Computed values

r²SCAN+rVV10 run on CaCrO7P2 (space group No. 2) (remark: not the ground state) finished: largest spin moment on one atom = 3.283 μB
r²SCAN run on La3Rh2 (space group No. 148), Hf_La defect (4-fold site), sublattice concentration 1/18 finished: lattice constant a = 8.942 Å, lattice constant c = 16.95 Å, mean distance from the doped site to its 4 nearest neighbours = 2.741 Å, change in volume per atom = -1.536 %
GGA-PBEsol run on NiO6Ta2 (space group No. 136), Mn_Ta defect, sublattice concentration 1/8 finished: substitution energy = 5.17 eV
r²SCAN+rVV10 run on Cu3In2 (space group P-3m1), (0001) surface, 5.4 Å film (remark: doubtful) finished: density of states within about 0.2 eV of the Fermi level = 0.413 states/eV per atom
HSE06 run on Cd2Te3Zn (0 1 0) (space group No. 9), slab thickness = 6.7 Å finished: mean distance to the nearest neighbour = 2.673 Å, distance between the film's outermost nuclei = 4.962 Å, shortest distance between two atoms = 2.600 Å
evGW0+BSE run on O7PbTi3 (space group No. 11) finished: binding energy of the lowest direct exciton = 0.443 eV, reflectance at 589 nm = 15.87 %, refractive index at 589 nm = 2.324
rev-vdW-DF2 run on SSiTe (space group No. 5) finished: shear modulus (Hill average) = 5.92 GPa, Young's modulus (Hill average) = 15.44 GPa, Poisson's ratio (Hill average) = 0.304
N12 run on RbBrF2 (space group R-3m), (11-20) surface, 4.6 Å film (remark: doubtful: it includes the strain energy of another functional's geometry) finished: surface energy = 0.07 J/m²
PET-OMAD-S (machine-learned potential) run on Si3TaTi2 (space group No. 10) finished: bulk modulus = 146 GPa
GGA-PBEsol run on AuCuPd6Sn4 (space group No. 164), Ag_Au defect, sublattice concentration 1/4 finished: substitution energy = -0.05 eV
r²SCAN run on Al4Cu2Ti (11-20) (space group No. 160), slab thickness = 5.6 Å finished: density of states within about 0.2 eV of the Fermi level = 0.476 states/eV per atom
r²SCAN run on Nb2TaW8 (0 0 1) (space group No. 12), slab thickness = 13.7 Å finished: work function = 3.85 eV